First-principles data

* monoclinic HfO<sub>2</sub> [P2<sub>1</sub>/c, monoclinic], Nb substituting for Hf next to Sn substituting for Hf, charge -2, spin 1/2, about C1 symmetry, nucleus: Hf with 7 O at 2.04 to 2.25 Å, 3.54 Å from the atom with the most spin: DD-PBE0 on HSE06 geometries (remark: hardly checked against measurements for such a metal; the isotropic part lacks core polarization) Hf-177 isotropic HFCC 6.32 MHz, dipolar ¹⁷⁷Hf hyperfine coupling constant T (A∥ = a<sub>iso</sub> + 2T) 0.30 MHz
* HfO<sub>2</sub>/SiO<sub>2</sub> (IL)/Si(110), Si atom (bonded to 4 O at 1.58 to 1.68 Å; 2.8 Å from the defect's centre; 1.5 Å into the amorphous SiO2 from the SiO2/HfO2 interface nearest the channel's upper face) at an O vacancy (charge +2; 0.6 Å into the amorphous SiO2 from the SiO2/HfO2 interface nearest the channel's upper face) in a stack: HSE06 ΔSCF (remark: atoms' shifts narrowly missed their lab check; one small model of the interface; includes a wider rearrangement of the stack; the frozen core made Si's shifts 12% too large in test molecules; includes this model's interface dipole) silicon 2p core-electron binding energy relative to its average inside the Si with the defect absent 4.67 eV
* tetragonal BaTiO<sub>3</sub>(001) thin film (space group P4mm) with platinum (001) top and bottom electrodes shorted together, 17 cation planes thick, ending in TiO2, fcc Pt strained to fit the film, abrupt single-domain model, with Hf in place of all the outermost cations at its top interface, polarized toward the top interface: r2SCAN+rVV10 (remark: not checked against measurements) electric field across the film thickness (negative when opposing the polarisation) 0.8 MV/cm
* slab model of the orthorhombic Pca21 ZrO<sub>2</sub> (101) surface (free-standing, 8 cation layers), polar axis c, with 1 × (O replaced by N on the positive face and O replaced by F on the negative face) per 37 Å² cell: LDA on r2SCAN+rVV10 geometries (remark: not checked against measurements; the bare film is only metastable) energy change from the bare film (per pair of charges put on the faces, taking up HF and NH3 and giving off H2O, negative if favorable) -0.519 eV
* N at a subsurface interstitial site of Si-terminated ZrSi<sub>2</sub>(021), axes c < a < b, the most weakly bound atom of an adsorbed layer of 9.8 N atoms/nm² (6 per cell), with the others left on the surface, most stable site 2.58 to 5.16 Å deep: rev-vdW-DF2 (remark: the layer reconstructs the surface, and other reconstructions may be lower) z(N) − z(top atoms of clean surface) -3.30 Å, N–Si NN distance 1.85 Å, N–Zr NN distance 2.15 Å, nearest-neighbor N–N distance between this atom and the rest of the layer 3.94 Å, AIM atomic charge q_N -2.05 e
* amorphous gallium zinc oxide with an atomic Ga:Zn ratio of 1:2, O atom (neighbours Ga at 1.84 Å (which has 4 O), Zn at 1.87 Å (4 O), Zn at 1.99 Å (4 O); 2.63 Å from the defect) at an O vacancy (charge +2; the missing O was bonded to 1 Ga and 2 Zn; nearest metals Zn at 2.1 Å, Ga at 2.5 Å, Zn at 2.5 Å, Ga at 2.6 Å and Ga at 3.7 Å), 1 eV broadening, energy scale calibrated to ZnO's measured peak: r2SCAN with a full core hole (remark: not checked against measurements; a learned potential made the glass) σ<sub>peak</sub> (O K-edge absorption, 1st of 3 peaks) 1.15 Mb, σ<sub>peak</sub> (O K-edge, 2nd of 3 peaks) 0.91 Mb, O K-edge XAS peak height (absolute cross section, 3rd of 3 peaks) 0.47 Mb
* Ga DB (N_3 back-bonds) with added H, SiO<sub>2</sub> on polar GaN, near-interface, 0.6 Å into the GaN from interface 1, the Ga face, (0001), of GaN against SiO2: r²SCAN (remark: one site in one model; a lower structure may be missing; not checked against measurements) E<sub>b</sub> (positive = bound) vs. H_i at 4.8 Å depth in GaN, E<sub>F</sub> = (E<sub>V</sub> + E<sub>C</sub>)/2 of GaN 1.03 eV, binding energy (positive if bound) relative to interstitial H 4.8 Å into the GaN, Fermi level at the CBM of GaN 2.99 eV
* amorphous Ta<sub>2</sub>O<sub>5</sub> with 4.7 OH groups/nm², surface O atom (bonded to 2 Ta, and to Si of the adsorbate; 1.8 Å below the adsorbate-free surface's top heavy atom) beside reacted SiMe3Cl (split into C3H9Si (on O) and Cl (with no bond to the surface)), coverage 0.79 per nm²: r2SCAN ΔSCF on r2SCAN+rVV10 geometries (remark: its lab check passed, but had no case like this; one small patch, and a learned potential made the glass; the surface is metastable, as it has a lower form; other products may be lower) O 1s binding energy (referenced to the vacuum level of the adsorbate-free surface, calibrated to one measured line) 535.70 eV, O 1s core-level shift with respect to the substrate line 0.47 eV, O 1s BE shift from the substrate line (initial-state part only) -0.04 eV, final-state term of ΔE<sub>B</sub>(O 1s) relative to the substrate peak 0.51 eV